Al6 Mg1 Ru5 [Immm]
functional: DFT-r2SCAN
L*: 76
a* value: 2
b* (CIELAB color): 5
C* value in CIELAB color space: 5

In5 La4 Rh2 [P2/m]
functional: DFT-r2SCAN
L*: 79
a* value: 1
b* (CIELAB color): 5
C* value in CIELAB color space: 5

Br4 Cs2 Hg2 Sn1 [I4/mmm]
functional: r²SCAN+rVV10
L*: 53
a* value: 1
b* (CIELAB color): -2
C* value in CIELAB color space: 2

La2Pt4GeSi3 [P-4m2]
functional: DFT-r2SCAN
L*: 72
a* value: 8
b* (CIELAB color): 3
C* value in CIELAB color space: 9

Al1 Ga2 Ge2 Pd1 Sc3 [Amm2]
functional: DFT-r2SCAN
L*: 77
a* value: 1
b* (CIELAB color): -1
C* value in CIELAB color space: 1

Mg8NiRh2 [C2/m]
functional: DFT-r2SCAN
L*: 79
a* value: 1
b* (CIELAB color): -1
C* value in CIELAB color space: 1

At1 Pb2 Sb1 [R-3m]
functional: r²SCAN+rVV10
L*: 83
a* value: 2
b* (CIELAB color): -6
C* value in CIELAB color space: 6

Ge1 La1 Rh1 Si2 [I4mm]
functional: DFT-r2SCAN
L*: 77
a* value: 3
b* (CIELAB color): 1
C* value in CIELAB color space: 3

Bi1 Ga1 Zn1 [F-43m]
functional: DFT-r2SCAN
L*: 92
a* value: -1
b* (CIELAB color): 1
C* value in CIELAB color space: 1

Ni1 Ru1 Sr2 Zn6 [R-3m]
functional: DFT-r2SCAN
L*: 74
a* value: -2
b* (CIELAB color): 2
C* value in CIELAB color space: 3

Ag4 Ge1 Zn8 [Pmm2]
functional: DFT-r2SCAN
L*: 90
a* value: -2
b* (CIELAB color): 4
C* value in CIELAB color space: 5

P1 Sn1 Y2 [R-3m]
functional: r²SCAN+rVV10
L*: 70
a* value: 7
b* (CIELAB color): -1
C* value in CIELAB color space: 7

Al1 Ni4 Y1 [F-43m]
functional: DFT-r2SCAN
L*: 76
a* value: 5
b* (CIELAB color): 3
C* value in CIELAB color space: 6

Mg4Ag5Ga2 [C2/m]
functional: DFT-r2SCAN
L*: 87
a* value: 1
b* (CIELAB color): -2
C* value in CIELAB color space: 3

La2Pd4CuP3 [P-4m2]
functional: DFT-r2SCAN
L*: 71
a* value: 1
b* (CIELAB color): 1
C* value in CIELAB color space: 1

Cd1 La1 Mg1 Ni1 [Cmc2_1]
functional: DFT-r2SCAN
L*: 82
a* value: -3
b* (CIELAB color): 1
C* value in CIELAB color space: 3